compound & symmetry & system & theory & remark & energy of substitution [eV] \\
\hline
orthorhombic Ga$_2$PdY & No. 63 & substitutional Cd on the Ga site, 1 of 16 replaced & r2SCAN & - & 0.82 \\
tetragonal Ag$_2$MgS$_4$Sn & No. 111 & substitutional Pb on the Ag site, 1 of 8 replaced & HSE06 & doubtful: it includes the strain energy of another functional's geometry & 1.14 \\
tetragonal AtFRa & No. 129 & substitutional O on the F site, 1 of 8 replaced & r²SCAN+D4 & - & 3.84 \\
monoclinic Ag$_3$Ca$_2$O$_6$Ru & No. 12 & substitutional Cd on the Ag site (3-fold site), 1 of 9 replaced & MACE-MPA-0 (machine-learned potential) & not the ground state & -0.72 \\
B20 AlPt & No. 198 & substitutional vanadium on the Pt site, 1 of 16 replaced & MACE-MPA-0 (machine-learned potential) & - & 1.97 \\
Ga3Al2PAs4 & P1 & Te substituting for As (site 4 of 4), 1 in 12 & MACE-MPA-0 (machine-learned potential) & - & 0.13 \\
KAu2PSe4 & I222 & Si substituting for P, 1 in 4 & HSE06 & doubtful: it includes the strain energy of another functional's geometry & -0.36 \\
CdZnSeTe & Pm & P substituting for Te (next to 1 Cd and 3 Zn), 1 in 8 & r²SCAN+SOC & doubtful: it includes the strain energy of another functional's geometry & 1.43 \\
cubic spinel Ga$_2$O$_4$Zn & - & substitutional Hf on the Zn site, 1 of 8 replaced & BEEF-vdW & doubtful & -1.23 \\
orthorhombic SScTe & No. 63 & substitutional Br on the Te site, 1 of 12 replaced & HSE06 & - & -1.03 \\
cubic In$_7$Pd$_3$ & No. 229 & substitutional Sn on the In site (4-fold site), 1 of 28 replaced & PBEsol & doubtful & 0.12 \\
orthorhombic H$_4$Mg$_2$Ru & No. 63 & substitutional Mn on the Ru site, 1 of 8 replaced & rev-vdW-DF2 & doubtful: it includes the strain energy of another functional's geometry & 1.32 \\
tetragonal Al$_3$Ru & No. 136 & substitutional In on the Al site (9-fold site), 1 of 24 replaced & r2SCAN & - & 0.73 \\
zinc-blende CdSe & No. 216 & substitutional Ru on the Cd site, 1 of 16 replaced & r2SCAN & - & 3.31 \\
trigonal ordered In$_{0.25}$Ga$_{0.75}$Se$_{0.5}$S$_{0.5}$ & No. 164 & substitutional Ge on the Ga site (next to 1 Ga and 3 Se), 1 of 18 replaced & SevenNet-0+D3(BJ) (machine-learned potential) & - & 0.52 \\
tetragonal ordered LaIr$_2$In$_{0.5}$Ga$_{1.5}$ & No. 115 & substitutional Pb on the In site, 1 of 4 replaced & MACE-MPA-0 (machine-learned potential) & - & 0.81 \\
hexagonal B$_4$HfTa & No. 191 & substitutional vanadium on the Hf site, 1 of 4 replaced & AM05 & doubtful: it includes the strain energy of another functional's geometry & 1.47 \\
hexagonal Cu$_6$PdZn & No. 187 & substitutional Cd on the Pd site, 1 of 6 replaced & r2SCAN & - & 0.72 \\
tetragonal AuIn$_5$La & No. 123 & substitutional Al on the In site (12-fold site), 1 of 20 replaced & r2SCAN & - & 0.44 \\
tetragonal Ca$_2$Cu$_3$Ga$_4$Zn & No. 115 & substitutional Sn on the Ga site (site 3 of 3), 1 of 16 replaced & r²SCAN+SOC & doubtful: it includes the strain energy of another functional's geometry & -0.03 \\
trigonal ordered In$_{0.125}$Ga$_{0.875}$Te$_{0.375}$Se$_{0.625}$ & No. 156 & substitutional P on the Se site (site 3 of 5), 1 of 15 replaced & MACE-MPA-0+D3(BJ) (machine-learned potential) & - & 1.16 \\
In4P3As & I212121 & S substituting for As, 1 in 4 & MACE-MPA-0 (machine-learned potential) & - & -0.27 \\
A15 GeMo$_3$ & - & substitutional Bi on the Mo site, 1 of 24 replaced & LDA & doubtful: it includes the strain energy of another functional's geometry & 4.34 \\
monoclinic ordered CdS$_{0.75}$Te$_{0.25}$ & No. 8 & substitutional Br on the Te site, 1 of 4 replaced & SevenNet-l3i5 (machine-learned potential) & - & -0.67 \\
C15 Al$_2$Sc & - & substitutional Cd on the Al site, 1 of 16 replaced & SevenNet-l3i5 (machine-learned potential) & - & 0.52 \\
monoclinic Ag$_2$Co$_5$Ni & No. 8 & substitutional Au on the Ag site (next to 2 Ag and 11 Co), 1 of 6 replaced & PBEsol & - & -0.45 \\
orthorhombic As$_2$Ga$_3$In$_3$Sb$_4$ & No. 25 & substitutional Cd on the Ga site (site 1 of 3), 1 of 6 replaced & PBEsol & - & 0.57 \\
MgBi2F12 & P-1 & Cl substituting for F (site 4 of 6), 1 in 24 & r²SCAN+D3(BJ) & - & 2.36 \\
α-Si3N4 & P31c & Re substituting for Si (site 1 of 2), 1 in 12 & HSE06 & doubtful & 5.63 \\
L12 TaIr3 & Pm-3m & Nb substituting for Ta, 1 in 8 & r2SCAN & - & 0.24 \\
hexagonal AgPSr & No. 194 & substitutional Cs on the Sr site, 1 of 18 replaced & r2SCAN & doubtful & 2.33 \\
AsP & - & substitutional Zn on the As site in a sheet, 1 of 16 replaced & r2SCAN & - & 1.03 \\